## a-HfO2 with an OH site density of 6.7 sites/nm², reaction [C8H17O3P]H* + HfCp(NMe2)3 → [C8H17O3P]Hf(C5H5)(NMe2)2* + HNMe2 (HfCp(NMe2)3 = (cyclopentadienyl)tris(dimethylamido)hafnium) at a full inhibitor layer of octylphosphonic acid (bound by OctPO3H2 + OH* → PC8H17O3* + H* + H2O; 5.0 per nm²), in-plane cell area 1.19 nm²
ωB97M-V//r2SCAN+rVV10 results
remark: not checked against measurements; from a constrained structure, not a true saddle; one patch of a glass that a learned potential made; the reference layer relaxed to a lower form
TS energy relative to separated reactants: 6.41 eV
activation barrier from the adsorbed state: 7.14 eV

## bare TiN(100) slab, reaction [C6H6N]* + Mo(cht)(CO)3 → [C6H6N]Mo(cht)(CO)2* + CO (Mo(cht)(CO)3 = tricarbonyl(cycloheptatriene)molybdenum) at a full inhibitor layer of aniline (bound by aniline → C6H6N* + ½ H2; 4.5 per nm²), in-plane cell area 1.78 nm²
r2SCAN+rVV10 results
remark: not checked against measurements; from a constrained structure, not a true saddle
TS energy relative to separated reactants: 4.56 eV
activation barrier from the adsorbed state: 5.08 eV

## clean Co(0001) surface, reaction C4H9S* + H2 → BuSH + H* at a full inhibitor layer of butanethiol (bound by BuSH → C4H9S* + ½ H2; 6.1 per nm²), in-plane cell area 1.47 nm²
RPBE//r2SCAN+rVV10 results
remark: r2SCAN+rVV10 missed its lab check on layers' densities and losses; a higher saddle may lie on the way; a lower path may exist; the saddle may be that of another motion
TS energy relative to separated reactants: 1.44 eV
greatest barrier out of a local minimum on the reaction path: 0.64 eV

## amorphous SiO2 with 4.1 F per nm², reaction Mo(PhEt)2 → Mo(PhEt)* + PhEt (Mo(PhEt)2 = bis(ethylbenzene)molybdenum), 1.45 nm² cell
r2SCAN+rVV10 results
remark: this method missed its lab check on barriers; a lower path may exist; a structure isn't fully relaxed; one patch of a glass that a learned potential made; the products lie above the transition state; the slab has a lower form
TS energy relative to separated reactants: 1.31 eV

## clean W(110) surface, reaction Hf(NMe2)4 → Hf(NMe2)3* + NMe2* (Hf(NMe2)4 = tetrakis(dimethylamido)hafnium) at a full inhibitor layer of octylphosphonic acid (bound by OctPO3H2 → PC8H18O3* + ½ H2; 5.4 per nm²), less one molecule per cell,, in-plane cell area 1.48 nm²
rev-vdW-DF2//r2SCAN+rVV10 results
remark: not checked against measurements; a surface atom is drawn up, over an unknown barrier; from a constrained structure, not a true saddle; the inhibitors move aside, over an unknown barrier; the reference layer relaxed to a lower form
TS energy relative to separated reactants: 9.90 eV
activation barrier from the adsorbed state: 10.38 eV
ΔETS = ETS(with inhibitor) − ETS(without inhibitor), best site on each surface: 12.90 eV

## a-Al2O3 with an OH site density of 7.2 sites/nm², reaction [C6H5N]H* + InMe3 → [C6H5N]InMe2* + CH4 (InMe3 = trimethylindium) at a full inhibitor layer of aniline (bound by aniline + OH* → C6H6N* + H2O; 4.5 per nm²), less one molecule per cell,, in-plane cell area 1.11 nm²
ωB97M-V//r2SCAN+rVV10 results
remark: not checked against measurements; one patch of a glass that a learned potential made; the slab has a lower form
TS energy relative to separated reactants: 0.45 eV
activation barrier from the adsorbed state: 1.70 eV
reaction energy from the separated reactants to the adsorbed products: -1.00 eV
reaction energy from the separated reactants to the separated products: -1.08 eV

## Mo(110) with a (2×1) overlayer of 0.5 ML O in threefold hollow sites, reaction Hf(NMe2)4 → HfC6H18N3* + C2H6N* (Hf(NMe2)4 = tetrakis(dimethylamido)hafnium) at a full inhibitor layer of butanethiol (bound by BuSH → C4H9S* + ½ H2; 5.0 per nm²), less one molecule per cell,, in-plane cell area 1.82 nm²
r2SCAN+rVV10 results
remark: not checked against measurements; from a constrained structure, not a true saddle; the inhibitors move aside, over an unknown barrier; the reference layer relaxed to a lower form
TS energy relative to separated reactants: 2.24 eV
activation barrier from the adsorbed state: 2.96 eV

## clean Ru(0001) surface, reaction HfCl4 → HfCl3* + Cl* at a full inhibitor layer of p-toluidine (bound by toluidine → C7H8N* + ½ H2; 1.9 per nm²), less one molecule per cell,, in-plane cell area 1.57 nm²
rev-vdW-DF2//r2SCAN+rVV10 results
remark: not checked against measurements
TS energy relative to separated reactants: -2.62 eV
activation barrier from the adsorbed state: 0.01 eV
ΔETS = ETS(with inhibitor) − ETS(without inhibitor), best site on each surface: -0.30 eV
reaction energy from the separated reactants to the adsorbed products: -3.01 eV

## native oxide of molybdenum, modeled as amorphous MoO3 with 4.1 OH per nm², reaction O-H* + Ru(tmm)(CO)3 → O-Ru(CO)3(tmm·H)* (Ru(tmm)(CO)3 = tricarbonyl(trimethylenemethane)ruthenium) at a full inhibitor layer of aniline (bound by aniline + OH* → C6H6N* + H2O; 2.7 per nm²), less one molecule per cell,, in-plane cell area 1.46 nm²
rev-vdW-DF2//r2SCAN+rVV10 results
remark: not checked against measurements; from a constrained structure, not a true saddle; one patch of a glass that a learned potential made
TS energy relative to separated reactants: 0.25 eV
activation barrier from the adsorbed state: 1.11 eV
ΔETS = ETS(with inhibitor) − ETS(without inhibitor), best site on each surface: 0.07 eV

## bare Si-Co-Si-terminated CoSi2(111) surface, reaction Hf(NMe2)4 → C8H23HfN4* + H* (by C-H scission; Hf(NMe2)4 = tetrakis(dimethylamido)hafnium) at a full inhibitor layer of aniline (bound by aniline → C6H6N* + H*; 3.6 per nm²), less one molecule per cell,, in-plane cell area 1.10 nm²
rev-vdW-DF2//r2SCAN+rVV10 results
remark: not checked against measurements; an unconfirmed saddle
TS energy relative to separated reactants: 0.20 eV
activation barrier from the adsorbed state: 1.01 eV
ΔETS = ETS(with inhibitor) − ETS(without inhibitor), best site on each surface: 2.12 eV

## clean Ir(111) surface, reaction RuCp2 → Ru(C5H5)* + C5H5* (RuCp2 = bis(cyclopentadienyl)ruthenium), in-plane cell area 1.02 nm²
optB88-vdW//r2SCAN+rVV10 results
remark: r2SCAN+rVV10 missed its lab check on barriers; from a constrained structure, not a true saddle
TS energy relative to separated reactants: -0.47 eV

## 4H-SiC(0001), with one OH on each top Si atom, reaction O-H* + Mo(PhEt)2 → O-Mo(PhEt)(PhEt·H)* (Mo(PhEt)2 = bis(ethylbenzene)molybdenum), 0.98 nm² cell
r2SCAN+rVV10 results
remark: this method missed its lab check on barriers; a lower path may exist; crowded by its periodic images; on the hexagonally stacked one of this polytype's two terraces
TS energy relative to separated reactants: 1.50 eV

## clean Rh(111) surface, reaction [C4H9S]* + MoCl5 → Cl* + [C4H9S]MoCl4 at a full inhibitor layer of butanethiol (bound by BuSH → C4H9S* + ½ H2; 7.0 per nm²), less one molecule per cell,, in-plane cell area 0.99 nm²
optB88-vdW//r2SCAN+rVV10 results
remark: not checked against measurements; a higher saddle may lie on the way; a lower path may exist; from a constrained structure, not a true saddle; its electronic state is in doubt; r2SCAN+rVV10's magnetism here may be an artefact; the reference layer relaxed to a lower form; the true top may be higher
TS energy relative to separated reactants: 2.52 eV

## hydroxylated rutile SnO2(110), with 4.7 terminal OH and 4.7 bridging OH per nm², reaction O-H* + Ru(tmm)(CO)3 → O-Ru(CO)3(tmm·H)* (Ru(tmm)(CO)3 = tricarbonyl(trimethylenemethane)ruthenium) at a full inhibitor layer of (dimethylamino)trimethylsilane (bound by SiMe3(NMe2) + H* → SiC3H9* + C2H7N; 2.3 per nm²), 1.29 nm² cell
optB88-vdW//r2SCAN+rVV10 results
remark: not checked against measurements; from a constrained structure, not a true saddle; other bonds change too; sensitive to the slab's thickness
TS energy relative to separated reactants: 3.04 eV
activation barrier from the adsorbed state: 3.55 eV
ΔETS = ETS(with inhibitor) − ETS(without inhibitor), best site on each surface: 2.52 eV

## clean Cu(111) surface, reaction Hf(NMe2)4 → C8H23HfN4* + H* (by C-H scission; Hf(NMe2)4 = tetrakis(dimethylamido)hafnium) at a full inhibitor layer of butanoic acid (bound by nPrCOOH → C4H7O2* + ½ H2; 6.1 per nm²), in-plane cell area 1.48 nm²
r2SCAN+rVV10 results
remark: not checked against measurements; a surface atom is drawn up, over an unknown barrier; from a constrained structure, not a true saddle
TS energy relative to separated reactants: 3.40 eV
activation barrier from the adsorbed state: 4.00 eV

## amorphous Si3N4 with surface densities of 4.3 NH2 and 4.3 NH per nm², reaction N-H* + HfCl4 → N-HfCl3* + HCl at a full inhibitor layer of pinacolborane (bound by HBpin + H* → BC6H12O2* + H2; 1.7 per nm²), less one molecule per cell,, in-plane cell area 1.16 nm²
HSE06-D3(BJ)//r2SCAN+rVV10 results
remark: not checked against measurements; its edge-sharing tetrahedra may be unusually reactive; one patch of a glass that a learned potential made; the slab has a lower form
TS energy relative to separated reactants: -1.43 eV
activation barrier from the adsorbed state: 0.87 eV
ΔETS = ETS(with inhibitor) − ETS(without inhibitor), best site on each surface: 0.06 eV
reaction energy from the separated reactants to the adsorbed products: -1.56 eV
reaction energy from the separated reactants to the separated products: -0.97 eV

## a-TiO2 with an OH site density of 4.1 sites/nm², reaction [C5H7O2]* + TiCl4 → Cl* + [C5H7O2]TiCl3* at a full inhibitor layer of acetylacetone (enol) (bound by Hacac + OH* → C5H7O2* + H2O; 2.0 per nm²), less one molecule per cell,, in-plane cell area 1.46 nm²
HSE06-D3(BJ)//r2SCAN+rVV10 results
remark: not checked against measurements; from a constrained structure, not a true saddle; one patch of a glass that a learned potential made
TS energy relative to separated reactants: -0.54 eV
activation barrier from the adsorbed state: 0.68 eV

## AlN(0001), with NH2 on three in four of the top Al atoms and NH3 on the rest, carrying the product of Mo(MeCp)(CO)2(NO) → Mo(MeCp)(CO)(NO)* + CO, reaction Mo(MeCp)(CO)(NO)* + H2 → MoH(CO)(NO)* + MeCpH, 1.00 nm² cell
optB88-vdW//r2SCAN+rVV10 results
remark: not checked against measurements; the polar slab has an unscreened field; the reference surface relaxed to a lower form
TS energy relative to separated reactants: 1.31 eV
reaction energy from the separated reactants to the separated products: 1.82 eV